Computed values

Formula & Case & Functional & Remark & Result \\
\hline
clean TiN(100) surface & Si atom (bonded to N and 3 C) of intact adsorbed trimethyl(pyrrolidino)silane, 0.86 nm⁻² coverage & r2SCAN ΔSCF on r2SCAN+rVV10 geometries & not checked against measurements; the hole is probably overscreened in this small cell & core-level Si 2p3/2 binding-energy shift (relative to Si bonded to N and 3 C in gaseous SiMe3(NC4H8), after adding the adsorbate-free surface's work function) -0.46 eV; final-state (screening) part of the Si 2p3/2 shift (relative to Si bonded to N and 3 C in gaseous SiMe3(NC4H8), after adding the adsorbate-free surface's work function) -1.60 eV \\
amorphous Al$_2$O$_3$ surface with F at an areal density of 7.2 atoms/nm² & Si atom (bonded to 3 H and N; one of 3 alike) of intact adsorbed trisilylamine, 0.90 nm⁻² coverage & r2SCAN ΔSCF on r2SCAN+rVV10 geometries & not checked against measurements; one small patch, and a learned potential made the glass; the surface is metastable, as it has a lower form & Si 2p3/2 BE shift from the gas-phase SiH$_3$(NSi$_2$H$_6$) value for Si with bonds to 3 H and N 0.75 eV; initial-state part of the Si 2p3/2 shift (relative to Si bonded to 3 H and N in gaseous SiH3(NSi2H6)) 1.61 eV; final-state (screening) part of the Si 2p3/2 shift (relative to Si bonded to 3 H and N in gaseous SiH3(NSi2H6)) -0.86 eV \\
bare Rh(111) & Si atom (bonded to 4 C) of intact adsorbed SiMe4, coverage 1.01 per nm² & r2SCAN ΔSCF on r2SCAN+rVV10 geometries & not checked against measurements; the hole is probably overscreened in this small cell & core-level Si 2p3/2 binding-energy shift (relative to Si bonded to 4 C in gaseous SiMe4, after adding the adsorbate-free surface's work function) -0.65 eV; final-state (screening) part of the Si 2p3/2 shift (relative to Si bonded to 4 C in gaseous SiMe4, after adding the adsorbate-free surface's work function) -1.66 eV \\
pristine Mo(110) & Si atom (in SiH2; bonded to 2 H, and to 4 Mo of the surface) of the adsorbed product of the step SiH3* → SiH2* + H* (earlier: SiH4 dissociates at its bond to H), 0.89 nm⁻² coverage & r2SCAN ΔSCF on r2SCAN+rVV10 geometries & not checked against measurements; the product may have lower forms & silicon 2p3/2 core-electron binding energy shift (ΔCEBE) from Si bonded to 4 H in gaseous SiH$_4$, after addition of the work function of the surface without adsorbate -3.35 eV; initial-state Si 2p3/2 CLS vs Si bonded to 4 H in SiH$_4$(g), after adding Φ of the adsorbate-free surface 0.62 eV; core-hole relaxation component of the silicon 2p3/2 binding energy shift relative to Si bonded to 4 H in an isolated SiH$_4$ molecule, vacuum-aligned by adding the work function of the adsorbate-free slab -3.97 eV \\
amorphous InGaZnO4 with 6.9 OH per nm² & Si atom (in Cl4Si2; bonded to 3 Cl and Si) of the adsorbed product of the step O-H* + O-Si(SiCl3)Cl2* → (O)2Si(SiCl3)Cl* + HCl (earlier: Si2Cl6 binds at O-H and loses Cl as HCl; SiCl3 = trichlorosilyl), coverage 0.86 per nm² & HSE06 ΔSCF on r2SCAN+rVV10 geometries & not checked against measurements; one small patch, and a learned potential made the glass; the surface is metastable, as it has a lower form; the product may have lower forms & ΔBE(Si 2p3/2) vs. Si bonded to 3 Cl and Si in Si$_2$Cl$_6$(g) -1.32 eV \\
pristine Ru(0001) & Si atom (in Cl3Si; bonded to 3 Cl, and to 2 Ru of the surface) of reacted SiCl4 (split into Cl3Si (on Ru) and Cl (on Ru)), 0.99 nm⁻² coverage & r2SCAN ΔSCF on r2SCAN+rVV10 geometries & not checked against measurements; other products may be lower & silicon 2p3/2 core-electron binding energy shift (ΔCEBE) from Si bonded to 4 Cl in gaseous SiCl$_4$, after addition of the work function of the surface without adsorbate -3.77 eV; initial-state Si 2p3/2 CLS vs Si bonded to 4 Cl in SiCl$_4$(g), after adding Φ of the adsorbate-free surface -0.90 eV; core-hole relaxation component of the silicon 2p3/2 binding energy shift relative to Si bonded to 4 Cl in an isolated SiCl$_4$ molecule, vacuum-aligned by adding the work function of the adsorbate-free slab -2.87 eV \\
amorphous HfO2 with 6.7 OH per nm² & Si atom (bonded to 4 Cl, and to 2 O of the surface) of intact adsorbed SiCl4, coverage 0.84 per nm² & PBEsol ΔSCF on r2SCAN+rVV10 geometries & not checked against measurements; one small patch, and a learned potential made the glass; at best metastable, as a reacted form is lower & shift in Si 2p3/2 core ionisation energy relative to silicon attached to 4 Cl in SiCl$_4$ gas -2.55 eV \\
Si(100)-(2×1), with one NH2 and one H on each dimer, and every NH2 on the same side of the row & Si atom (in ClH2Si; bonded to 2 H and Cl, and to N of the surface) of reacted SiH2Cl2 (split into ClH4NSi (with NH2 from the slab, with no bond to the surface) and Cl (on Si)), coverage 0.85 per nm² & HSE06 ΔSCF on r2SCAN+rVV10 geometries & not checked against measurements; other products may be lower & ΔBE(Si 2p3/2) vs. Si bonded to 2 H and 2 Cl in SiH$_2$Cl$_2$(g) -2.66 eV \\
amorphous SiO2 with 4.1 OH per nm² & Si atom (in Cl5Si2; bonded to 3 Cl and Si) of the adsorbed product of the step O-H* + Si2Cl6 → O-Si(SiCl3)Cl2* + HCl (SiCl3 = trichlorosilyl), coverage 0.69 per nm² & PBEsol ΔSCF on r2SCAN+rVV10 geometries & not checked against measurements; one small patch, and a learned potential made the glass; the surface is metastable, as it has a lower form; the product may have lower forms & ΔBE(Si 2p3/2) vs. Si bonded to 3 Cl and Si in Si$_2$Cl$_6$(g) -0.56 eV \\
clean CoSi$_2$(111) with the surface stacking sequence Si/Co/Si & Si atom (in CH3Cl2Si; bonded to C and 2 Cl, and to Co of the surface) of reacted SiMeCl3 (split into CH3Cl2Si (on Co and Si) and Cl (on Co and Si)), 0.91 nm⁻² coverage & PBEsol ΔSCF on r2SCAN+rVV10 geometries & not checked against measurements; other products may be lower & core-level Si 2p3/2 binding-energy shift (relative to Si bonded to C and 3 Cl in gaseous SiMeCl3, after adding the adsorbate-free surface's work function) -2.76 eV \\
(10$\bar{1}$0)-oriented GaN whose outermost Ga atoms each carry one NH$_2$ and whose outermost N atoms each carry one H & Si atom (in C3H9Si; bonded to 3 C, and to N of the surface) of the adsorbed product of the step N-H* + SiMe3(NMe2) → N-SiMe3* + HNMe2, 1.01 nm⁻² coverage & HSE06 ΔSCF on r2SCAN+rVV10 geometries & not checked against measurements; the product may have lower forms & chemical shift of the silicon 2p3/2 binding energy relative to Si with one N and 3 C neighbours in N,N-dimethyltrimethylsilylamine vapour -1.21 eV \\
β-Si$_3$N$_4$(0001) (6.0 NH$_2$/nm², 6.0 NH/nm²) & Si atom (in C2H7NSi; bonded to H and N, and to 2 N of the surface) of the adsorbed product of the step N-H* + N-SiH(NMe2)2* → (N)2SiH(NMe2)* + HNMe2 (earlier: SiH(NMe2)3 binds at N-H and loses NMe2 as HNMe2), 0.67 nm⁻² coverage & PBEsol ΔSCF on r2SCAN+rVV10 geometries & not checked against measurements; the product may have lower forms & core-level Si 2p3/2 binding-energy shift (relative to Si bonded to H and 3 N in gaseous SiH(NMe2)3) -1.36 eV \\
clean C54-TiSi$_2$(001) & Si atom (in SiH3; bonded to 3 H, and to 2 Si and 2 Ti of the surface) of reacted Si2H6 (split into 2 × SiH3 (on Si and Ti)), 0.64 nm⁻² coverage & RPBE ΔSCF on r2SCAN+rVV10 geometries & not checked against measurements; the thin slab distorts; the surface is metastable, as it has a lower form; other products may be lower & binding-energy shift ΔE$_B$ of the Si 2p3/2 level from that of Si bound to 3 H and one Si in gaseous Si$_2$H$_6$ after addition of the adsorbate-free surface's work function φ -2.74 eV \\
Ir(111) with a quarter monolayer of O adsorbed at fcc hollows in a (2×2) pattern & Si atom (in C6H19N3Si; bonded to 3 N, and to O of the surface) of reacted SiH(NMe2)3 (rearranged), 0.98 nm⁻² coverage & RPBE ΔSCF on r2SCAN+rVV10 geometries & not checked against measurements; other products may be lower; the hole is probably overscreened in this small cell & core-level Si 2p3/2 binding-energy shift (relative to Si bonded to H and 3 N in gaseous SiH(NMe2)3, after adding the adsorbate-free surface's work function) 1.34 eV \\
distorted cubic TaN(100) without adsorbates & Si atom (in SiH3; bonded to 3 H, and to 2 Ta of the surface; one of 2 alike) of reacted Si2H6 (split into 2 × SiH3 (on Ta)), 0.65 nm⁻² coverage & PBEsol ΔSCF on r2SCAN+rVV10 geometries & not checked against measurements; the thin slab distorts; the surface is metastable, as it has a lower form; the slab is probably too thin, so it may be 0.4 eV off; other products may be lower & binding-energy shift ΔE$_B$ of the Si 2p3/2 level from that of Si bound to 3 H and one Si in gaseous Si$_2$H$_6$ after addition of the adsorbate-free surface's work function φ -2.98 eV \\
bare W(110) & Si atom (in F3Si; bonded to 3 F, and to W of the surface) of reacted SiF4 (split into F3Si (on W) and F (on W)), coverage 0.88 per nm² & PBEsol ΔSCF on r2SCAN+rVV10 geometries & not checked against measurements; other products may be lower & silicon 2p3/2 core-electron binding energy shift (ΔCEBE) from Si bonded to 4 F in gaseous SiF$_4$, after addition of the work function of the surface without adsorbate -4.96 eV \\